Computed values

With PBEsol, we obtain for Li2MnF6 (lithium hexafluoromanganate(IV)) (P-3m1) a formation energy of -2.66 eV per atom. Calculations on AlBP2 (P-6m2) with rVV10 yield a formation energy of 0.36 eV per atom. With PBEsol, we obtain for YAgZnP2 (P3m1) a formation energy of -0.72 eV per atom. Calculations on AgCuLiTe2 (C2/m) with PBE yield a formation energy of -0.05 eV per atom. Calculations on Ga2NP (P3m1) with r2SCAN yield a formation energy of -0.33 eV per atom. Calculations on TiW2 (Fmmm) with PET-OMat-S (machine-learned potential) yield a formation energy of -0.03 eV per atom. Calculations on AsK2O6Ta (Fm-3m) with r2SCAN yield a formation energy of -2.17 eV per atom. With SevenNet-l3i5 (machine-learned potential), we obtain for Mo2S8VW (P-6m2) (remark: doubtful: it includes the strain energy of another functional's geometry) a formation energy of -0.84 eV per atom. With LDA, we obtain for InPtY (P-62m) a formation energy of -1.06 eV per atom. Calculations on BrMg2MoN2 (P-6m2) with LDA yield a formation energy of -0.69 eV per atom. With PBE, we obtain for Co2FeCd (P4/mmm) a formation energy of 0.12 eV per atom. Calculations on Sr2AlTaO6 (strontium aluminum tantalate) (P4/mmm) with PBEsol yield a formation energy of -3.15 eV per atom.